{"formula": "isolated neutral Al–Au atom pair", "case": "b = 0 trajectory on the lowest electronic state found, as a function of relative translational energy", "xc": "scalar-relativistic MP2", "remark": "not checked against measurements", "turning-point distance for a collision energy of 1 eV [Å]": 1.729, "turning-point distance for a collision energy of 3 eV [Å]": 1.660, "turning-point distance for a collision energy of 10 eV [Å]": 1.507, "turning-point distance for a collision energy of 30 eV [Å]": 1.303, "turning-point distance for a collision energy of 100 eV [Å]": 1.048, "turning-point distance for a collision energy of 300 eV [Å]": 0.806}
{"formula": "oxygen vacancy (V_O) close to the interface between amorphous HfO2 and amorphous InGa3Zn2O8", "case": "2.0 Å from interface 1 in a-HfO2, coordinated by 3 Hf and 1 Zn", "xc": "HSE06", "remark": "one site in one model; a charge may be bound only by the small cell; this method missed its lab check", "isotropic part of the 177Hf hyperfine tensor at the atom with the largest spin, charge state +1 [MHz]": 86.1}
{"formula": "Ge(001)-2×1 with all other surface sites capped by H", "case": "band of the antisymmetric Si-H stretch of SiH3 bonded to Ge (4 modes per cell) at the reacting site after the step Si2H6(g) → SiH3* + SiH3* (at the two atoms of one dimer (bare Ge and bare Ge)), simulation cell of 2.6 nm²", "xc": "r2SCAN+rVV10", "remark": "the product may have lower forms", "minimum harmonic wavenumber among the band's modes [cm^-1]": 2211, "ν̃_harm of the band's highest-wavenumber component [cm^-1]": 2217}
{"formula": "gaseous C2H4Cl3Si2 (SMILES Cl[Si]1C[Si](Cl)(Cl)C1)", "xc": "ωB97M-V//ωB97X-D3(BJ)", "remark": "not checked against measurements", "EA_adiab [eV]": 2.46}
{"formula": "short-circuited metal-ferroelectric-metal capacitor of P4mm PbZr0.5Ti0.5O3(001) with NiO2-terminated LaNiO3(001) as the metal", "case": "17 cation planes thick, ending in PbO, ordered alloy, cubic perovskite LaNiO3 strained to fit the film, abrupt single-domain model", "xc": "spin-polarized r2SCAN+rVV10 on geometries relaxed without spin", "remark": "the same calculation in HSE06 missed its lab check; the electrode is strained by up to 5.1%; sensitive to spin; carriers spilled into the film in r2SCAN+rVV10, so barriers and fields reflect a pinned band edge, not the interface", "φBn at the interface where P points from the electrode into the film [eV]": 3.09, "n-type Schottky barrier with polarisation pointing towards the interface [eV]": 1.87, "hole barrier height for polarization directed away from the interface [eV]": -0.27, "p-type Schottky barrier with polarisation pointing towards the interface [eV]": 0.95}
{"formula": "(010)-oriented NiSi (Pnma axes, b shortest) with 10.6 bromine atoms per square nanometer adsorbed on its previously bare surface", "case": "cell area 1.13 nm²", "xc": "r2SCAN+rVV10", "remark": "a rebuilt layer, which a real surface needn't reach; from a provisional projection; the starting surface has a lower form", "average Ni-Si back-bond ICOHP before surface modification (bonds that stay intact, surface Ni that receives 1 added Br) [eV]": -2.11, "avg. ICOHP (Ni–Si back bonds, intact), after modification, surface Ni bound to 1 added Br [eV]": -2.24}
{"formula": "one aluminum atom on an unsupported 1H-phase MoSe2 monolayer with one selenium vacancy on the upper side", "xc": "rev-vdW-DF2 on r2SCAN+rVV10 geometries", "remark": "the same calculation in r2SCAN+rVV10 missed its lab check", "adsorption energy at the most stable site, relative to the isolated atom (positive = bound) [eV]": 2.73, "ETS − E_free atom for penetration through the sheet [eV]": 0.14, "most favorable site energy, adatom on the perfect sheet as reference [eV]": -1.47, "energy at the top of the pass-through path measured from the adatom state on the pristine monolayer [eV]": 1.40}
{"formula": "β-Si3N4(0001) surface terminated with 6.0 OH nm⁻² and 6.0 NH nm⁻²", "case": "reaction OH* + AcOH → OAc* + H2O (AcOH = acetic acid), 1.50 nm² supercell, gas pressure 10 Pa", "xc": "transition-state theory on optB88-vdW//r2SCAN+rVV10", "remark": "r2SCAN+rVV10 missed its lab check on sticking probabilities; the slab has a lower form", "log10 of net reaction events per site per second at 150 °C, disregarding competing reactions": -11.7, "log10 of net reaction events per site per second at 250 °C, disregarding competing reactions": -9.7, "log10 of net reaction events per site per second at 350 °C, disregarding competing reactions": -8.2, "log10 of net reaction events per site per second at 450 °C, disregarding competing reactions": -7.2}